{"compound": "interstitial H in amorphous In-Ga-Zn oxide (In:Ga:Zn = 3:1:1)", "system": "168-atom sample no. 2, Fermi level at the conduction band minimum, against ½H2", "method": "DD-PBE0", "remark": "a learned potential made the glass; the activation energy is too high, to judge by measurements; the highest saddle's energy is only estimated", "E_f + E_m (lowest formation energy, long-range migration barrier), q = +1 [eV]": 0.45}
{"compound": "amorphous HfO2 with 6.7 OH/nm²", "system": "reaction O-H* + HfCp(NMe2)3 → O-Hf(C5H5)(NMe2)2* + HNMe2 (HfCp(NMe2)3 = (cyclopentadienyl)tris(dimethylamido)hafnium) at a full inhibitor layer of butyl(dimethylamino)dimethylsilane (bound by SiMe2(nBu)(NMe2) + H* → SiC6H15* + C2H7N; 2.5 per nm²), 1.19 nm² slab cell, gas phase at 10 Pa", "method": "transition-state theory on r2SCAN+rVV10", "remark": "not checked against measurements; from a constrained structure, not a true saddle; one patch of a glass that a learned potential made; with estimated vibrations", "log10 A (s⁻¹), reaction from the adsorbed state, 250 °C": 8.1, "base-10 logarithm of the unimolecular rate constant from the adsorbed state in s⁻¹ at 250 °C": -52.5}
{"compound": "amorphous MoO3 with an OH density of 4.1 nm⁻², as a model of native Mo oxide", "system": "reaction O-H* + Ru(acac)2(CO)2 → O-Ru(acac)(CO)2* + Hacac (Ru(acac)2(CO)2 = bis(acetylacetonato)dicarbonylruthenium), 1.46 nm² surface unit cell", "method": "rev-vdW-DF2//r2SCAN+rVV10", "remark": "r2SCAN+rVV10 missed its lab check on barriers; from a constrained structure, not a true saddle; one patch of a glass that a learned potential made", "barrier height measured from the adsorbed state [eV]": 0.80, "transition-state energy referenced to the reactants at infinite separation [eV]": -0.25}
{"compound": "amorphous In2O3", "system": "O atom (of a hydroxyl; neighbours In at 2.23 Å (which has 6 O), In at 2.28 Å (6 O), In at 2.38 Å (6 O), In at 2.58 Å (6 O); H at 0.970 Å; 0.97 Å from the defect) at interstitial H (charge +1; as a hydroxyl; nearest metals In at 2.5 Å, In at 2.5 Å, In at 2.6 Å, In at 2.7 Å and In at 2.8 Å)", "method": "r2SCAN with half a core hole", "remark": "such values missed their lab check; a learned potential made the glass", "O K-edge NEXAFS onset shift referenced to the same atom without the defect [eV]": 2.30, "E_centroid(with defect) − E_centroid(without defect) for the same atom's O K-edge absorption [eV]": 1.52}
{"compound": "amorphous InGaZnO_x (In/Ga/Zn molar ratio 10/1/1)", "system": "In atom (bonded to 7 O at 2.17 to 2.45 Å), quenched structure 2, no defects", "method": "r2SCAN with semicore states", "remark": "such values missed their lab check, which had only other elements; a learned potential made the glass", "¹¹⁵In C_Q [MHz]": 223}
{"compound": "tetragonal (P42/nmc) ZrO2 with Si on 18.8% of the cation sites", "system": "stress-free, one quasi-random Zr26Si6O64 cell", "method": "HSE06", "remark": "not checked against measurements; the tetragonal cell is distorted, and is tetragonal only on average", "average high-frequency dielectric constant ε_∞": 4.40}
{"compound": "a-C:H with 36 at.% H (modeled as C96H54)", "system": "reaction C=C + H2O → C(OH)-CH of one molecule with one C=C bond, at one 1.34 Å bond picked for a low transition state, with the attacked C bonded to 3 C, and the double bond's other C to 1 H and 2 C at angles of 116° and 128° to the bond", "method": "rev-vdW-DF2 on r2SCAN+rVV10 geometries", "remark": "not checked against measurements; the glass is a bond-switching model", "pre-reactive complex energy relative to the separated reactants (free molecule and empty glass) [eV]": -0.28}
{"compound": "sliding α-In2Se3 vdW bilayer (outer cation planes fourfold coordinated, initial stacking AbBcA BaCcB, final stacking AbBcA CbAaC)", "system": "under +4% biaxial strain, stacking listed bottom to top, anions in uppercase", "method": "rev-vdW-DF2", "remark": "not checked against measurements", "cell parameter a (kept at the isolated-layer value, including the applied strain) [angstrom]": 4.219, "2D elastic tensor component C11 of one layer [N/m]": 49.0, "2D elastic tensor component C12 of one layer [N/m]": 18.3}
{"compound": "RuF3 adsorbed on Al-terminated RuAl(100) precovered with 4.7 I per nm²", "system": "1.07 nm² cell", "method": "RPBE//rev-vdW-DF2", "remark": "the same calculation in rev-vdW-DF2 missed its lab check on clean surfaces", "adsorption energy ΔE_ads (exothermic negative) [eV]": -4.96}
{"compound": "quartz (silica)", "space_group": "P3221", "system": "silicon-site carbon (CSi), charge +1, spin 1/2, about C1 symmetry, nucleus: O with 2 Si at 1.60 to 1.62 Å, 2.58 Å from the atom with the most spin", "method": "HSE06", "PAW-sphere p spin population of the atom [electrons]": 0.044}
{"compound": "amorphous InGaZnO_x (In/Ga/Zn molar ratio 2/1/2)", "system": "O atom (bonded to 1 In and 2 Zn; to 2 In and 1 Zn without the defect; 3.01 Å from the defect) at an O vacancy (charge +2; the missing O was bonded to 1 Ga and 3 Zn; nearest metals Ga at 2.1 Å, Zn at 2.2 Å, Zn at 2.3 Å, Zn at 2.7 Å and Zn at 3.2 Å)", "method": "r2SCAN", "remark": "such values missed their lab check; a learned potential made the glass; includes a lasting rearrangement of the glass", "C_Q(¹⁷O) [MHz]": 2.46, "electric field gradient asymmetry parameter": 0.53}
{"compound": "clean InP(110)", "system": "reaction SiH4(g) → SiH3* + H* (dissociative adsorption; SiH3 goes to the P atom and H to the In atom) at two top atoms that surface each other across a trough (bare In and bare P), 1.47 nm² cell", "method": "transition-state theory on r2SCAN+rVV10", "remark": "this method missed its lab check on barriers", "log_10 r for barrier crossing from the gas phase (r in s⁻¹ per unoccupied site, p = 1 Torr, T = 400 °C)": 1.5, "log_10 r for barrier crossing from the gas phase (r in s⁻¹ per unoccupied site, p = 1 Torr, T = 550 °C)": 1.7, "log_10 r for barrier crossing from the gas phase (r in s⁻¹ per unoccupied site, p = 1 Torr, T = 700 °C)": 1.8, "decadic logarithm of the unimolecular rate constant (s⁻¹) for reaction of the adsorbed complex at 400 °C": 8.0, "decadic logarithm of the unimolecular rate constant (s⁻¹) for reaction of the adsorbed complex at 550 °C": 8.5, "decadic logarithm of the unimolecular rate constant (s⁻¹) for reaction of the adsorbed complex at 700 °C": 8.8}
{"compound": "otherwise H-covered Si(110)", "system": "reaction C2H2(g) → C2H2* (addition to dangling bonds; one C atom bonds to each site) at two top atoms that surface each other across a trough (bare Ge and bare Ge), 1.25 nm² cell", "method": "r2SCAN+rVV10", "TS bond distance C-Ge, shorter of the two bonds formed in the reaction [angstrom]": 2.66, "distance between C and Ge at the transition state, the longer of two bonds the reaction forms [angstrom]": 4.55, "lower bound on the size of the imaginary frequency along the reaction coordinate at the TS [cm⁻¹]": 193}
{"compound": "perovskite compound KTaO3", "system": "(001) film, -1% epitaxial strain, P4mm structure", "method": "LDA", "remark": "not checked against measurements", "calculated energy gap [eV]": 2.15}
{"compound": "amorphous indium-zinc oxide (1:2 In:Zn)", "system": "Zn atom (bonded to 4 O; 2.41 Å from the defect) at an O vacancy (charge +2; the missing O was bonded to 1 In and 3 Zn; nearest metals In at 2.3 Å, Zn at 2.4 Å, Zn at 2.5 Å, Zn at 2.7 Å and Zn at 3.3 Å)", "method": "LAK on r2SCAN geometries", "remark": "such values missed their lab check; a learned potential made the glass", "C_Q (e²qQ/h) of ⁶⁷Zn [MHz]": 16.5}
{"compound": "pyridine adsorbed on AlN(0001), with NH2 on three in four of the top Al atoms and NH3 on the rest", "system": "molecularly adsorbed at 1.00 per nm²", "method": "r2SCAN+rVV10", "remark": "the slab has an unscreened polarization field", "d_min(N_ads···H_surf), nonbonded [angstrom]": 2.68}
{"compound": "gas-phase reaction Pb(OEt)2 → Pb(OH)(OEt) + C2H4", "method": "transition-state theory on r2SCAN-D4//PBE0-D3(BJ)", "remark": "not checked against measurements", "log10 k∞ (s⁻¹) at 200 °C": -12.7, "log10 k∞ (s⁻¹) at 300 °C": -8.1, "log10 k∞ (s⁻¹) at 400 °C": -4.8}
{"compound": "interstitial H atom near the interface of a Si3N4 layer on Si(001)", "system": "Δz = 0.5 Å into Si from interface 1, 1 N bonded in the +1 state, 2 Si in the -1 state", "method": "HSE06", "remark": "one site in one model; one charge is only metastable; this method missed its lab check; includes rebonding", "mass-weighted atomic displacement on charge capture or emission, ΔQ (+1/-1) [amu^½ Å]": 5.7}
{"compound": "adsorbed Pt cluster of size n = 4 on W(110)", "system": "unreacted with the surface", "method": "RPBE", "remark": "the same calculation in r2SCAN+rVV10 missed its lab check", "energy of the heaped or upright form less the flat-lying form [eV]": 1.97}
{"compound": "an isolated pair of neutral Rb and I atoms", "system": "lowest electronic state found, the interaction energy over the bare nuclei's repulsion", "method": "scalar-relativistic r2SCAN", "remark": "not checked against measurements", "screening function at r = 0.3 Å": 0.121, "screening function at r = 0.35 Å": 0.0968, "screening function at r = 0.4 Å": 0.0763, "screening function at r = 0.45 Å": 0.0611, "screening function at r = 0.5 Å": 0.0500, "screening function at r = 0.6 Å": 0.0350}
{"compound": "gas-phase dissociative electron attachment e⁻ + GeHMe2Cl → GeHMe2⁻ + Cl", "method": "r2SCAN-D4//ωB97X-D3(BJ)", "remark": "not checked against measurements", "0 K thermochemical threshold energy [eV]": 3.14}
{"compound": "amorphous InGaZnO4 (cooled at 3 K/ps)", "system": "O atom (bonded to 3 In and 1 Ga; 3.42 Å from the defect) at an O vacancy holding one H (charge +1; as H on metal; the missing O was bonded to 2 In, 1 Ga and 1 Zn; nearest metals In at 2.1 Å, Zn at 2.2 Å, Ga at 2.2 Å, In at 2.8 Å and Ga at 3.3 Å)", "method": "LAK on r2SCAN geometries", "remark": "such values missed their lab check; a learned potential made the glass; includes a lasting rearrangement of the glass", "C_Q(¹⁷O) [MHz]": -2.49}
{"compound": "Al(C2H5)(acetylacetonato) adsorbate on Al/Sc-terminated Al3Sc(111)", "system": "acac: acetylacetonate", "method": "r2SCAN+rVV10//rev-vdW-DF2", "remark": "the same calculation in rev-vdW-DF2 missed its lab check", "ΔE_f [Al(s), CH4(g), H2O(g), H2(g) reference] [eV]": 4.30}
{"compound": "MoF adsorbed on the Si-terminated Mo3Si(110) surface", "method": "rev-vdW-DF2", "shortest bond from adsorbate Mo to surface Mo [angstrom]": 2.46, "smallest bond length between Mo of the adsorbate and Si of the surface [angstrom]": 2.54, "r(Mo–F) within the adsorbate [angstrom]": 1.90}
{"compound": "amorphous InGaZnO_x (In/Ga/Zn molar ratio 1/2/1)", "system": "O atom (bonded to 2 In and 1 Ga; 2.96 Å from the defect) at an O vacancy (charge 0; the missing O was bonded to 1 In and 2 Ga; nearest metals In at 1.6 Å, Ga at 1.7 Å, Ga at 2.1 Å, Ga at 3.5 Å and Ga at 3.7 Å)", "method": "r2SCAN", "remark": "not checked against measurements; a learned potential made the glass; with the core hole its sign may differ", "initial-state ΔBE(O 1s) vs. the O mean in the defect-free film [eV]": -0.61, "initial-state O 1s core-level shift (CLS) from the same atom's binding energy in the pristine structure [eV]": -0.28}
{"compound": "O-doped layered hexagonal Al0.83Sc0.17N, held flat, with O on 6.25% of anion sites and 2.08% of cation sites vacant for compensation", "system": "zero external stress, random alloy modelled by one Al39Sc8N45O3 SQS", "method": "HSE06 on r2SCAN+rVV10 geometries", "remark": "this method missed its lab check", "calculated energy gap (counting any defect levels) [eV]": 3.75}
{"compound": "H_i in a-In-Zn-O (In:Zn = 1:5)", "system": "number of atoms: 150, sample index: 6", "method": "HISS", "remark": "a learned potential made the glass; not checked against measurements", "E_CBM − ε(+1/-1) for the lowest-energy site at each q (hydride only at q = -1) [eV]": -0.36, "E_C − ε(+1/-1) with each charge state at its lowest-energy site [eV]": -0.36}
{"compound": "hexagonal indium nitride", "system": "indium-site antimony (SbIn), q = +2, defect density 1×10²⁰ cm⁻³, without phonon-carrier scattering, orientational average", "method": "r2SCAN + T-matrix and Boltzmann transport", "remark": "this method missed its lab check on dopants that give free carriers; the defect's scattering is probably a little low", "200 K lattice thermal conductivity [W/m·K]": 120, "400 K lattice thermal conductivity [W/m·K]": 59.3, "600 K lattice thermal conductivity [W/m·K]": 39.1}
{"compound": "gaseous SiF3(NMe2)", "system": "name: (dimethylamino)trifluorosilane", "method": "binary-encounter-Bethe (BEB) theory on Hartree-Fock orbitals with an ωB97M-V threshold", "remark": "not checked against measurements", "maximum of the total ionization cross section σ_ion(E) for electron collisions [Å²]": 11.8, "electron energy at the ionization cross section maximum [eV]": 96}
{"compound": "amorphous InGaZnO_x (In/Ga/Zn molar ratio 4/2/3)", "system": "hydroxyl's O at interstitial H (charge -1; with two electrons trapped on metals)", "method": "r2SCAN ΔSCF", "remark": "a learned potential made the glass; without the cell's charged background, about 0.2 eV higher per unit of positive charge; most sites may ionize in a larger cell; some sites include a lasting rearrangement of the glass; most sites are probably less stable than at charge +1", "O 1s XPS binding-energy shift from the element's average in the defect-free film (mean over the 3 sites 3-fold coordinated by In) [eV]": 1.03, "ΔE_B(O 1s) averaged over the 4 sites with a first coordination shell of 1 In and 2 Zn, measured from the mean O value in the film without defects [eV]": 1.23}
{"compound": "the reaction BOC(CF3)(CHC(CF3)(O))* → hfac* + B* on Rh(111)", "system": "hfac: hexafluoroacetylacetonate", "method": "rev-vdW-DF2", "remark": "this method missed its lab check", "forward barrier E_a,fwd, referenced to the adsorbed reactant [eV]": 1.54}
{"compound": "rock-salt magnesium oxide", "system": "magnesium-site cobalt (CoMg), lowest formation energy configuration for each q", "method": "HSE06", "remark": "the supercell may bias an open shell's anisotropy; a doubtful electronic state; not checked against measurements", "ε(0/-1) − E_VBM at ΔV/V = -1.5% (hydrostatic) [eV]": 5.116, "ε(0/-1) − E_VBM at ΔV/V = +1.5% (hydrostatic) [eV]": 5.029, "(0/-1) charge transition level above the VBM at -2% biaxial strain in the (001) plane [eV]": 5.096, "(0/-1) charge transition level above the VBM at +2% biaxial strain in the (001) plane [eV]": 4.961, "CTL (0/-1) referenced to the valence band edge at -1% strain, uniaxial loading along [110] [eV]": 5.057, "CTL (0/-1) referenced to the valence band edge at +1% strain, uniaxial loading along [110] [eV]": 5.008}